Computed values

compound & space group & method & result & observed \\
\hline
orthorhombic GeS & Pnma & rev-vdW-DF2 & ρ$_{calc}$ 4.23 g/cc & density 4.24 g/cm³ (single crystal, 298 K) \\
CaSb$_6$O$_4$(PO$_4$)$_4$ & P$\bar{1}$ & r2SCAN meta-GGA & ρ$_{calc}$ 4.71 g/cc; formation energy with respect to competing phases 14 meV atom⁻¹; crystal binding energy relative to isolated atoms 4.86 eV/atom & - \\
Ba2Gd2Co6B6Br & P4/nmm & r2SCAN meta-GGA & ρ$_{calc}$ 6.72 g/cc; formation energy with respect to competing phases 63 meV atom⁻¹; crystal binding energy relative to isolated atoms 5.17 eV/atom; total density of states (TDOS) at E$_F$ 0.35 per eV per atom & - \\
Sc$_6$Se$_5$S & C2/m & r2SCAN meta-GGA & ρ$_{calc}$ 4.80 g/cc; formation energy with respect to competing phases 14 meV atom⁻¹; crystal binding energy relative to isolated atoms 5.20 eV/atom; total density of states (TDOS) at E$_F$ 0.12 per eV per atom & - \\
RbNbO$_2$ & P6$_3$/mmc & r2SCAN meta-GGA & ρ$_{calc}$ 6.43 g/cc; formation energy with respect to competing phases 131 meV atom⁻¹; crystal binding energy relative to isolated atoms 5.40 eV/atom & - \\
K2Hf3Pd9P7 & P-6 & r2SCAN meta-GGA & ρ$_{calc}$ 8.58 g/cc; formation energy with respect to competing phases 19 meV atom⁻¹; crystal binding energy relative to isolated atoms 4.66 eV/atom; total density of states (TDOS) at E$_F$ 0.41 per eV per atom & - \\
Be2AsN3 & Cmc21 & r2SCAN meta-GGA & ρ$_{calc}$ 4.35 g/cc; formation energy with respect to competing phases -9 meV atom⁻¹; crystal binding energy relative to isolated atoms 4.83 eV/atom & - \\
AgCu$_6$O$_8$ & Pmn2$_1$ & r2SCAN meta-GGA & ρ$_{calc}$ 5.80 g/cc; formation energy with respect to competing phases 46 meV atom⁻¹ & - \\